Simulation summary

When Sc16W16PN47 (space group P1) is calculated with r²SCANh, the formation enthalpy is -1.05 eV per atom.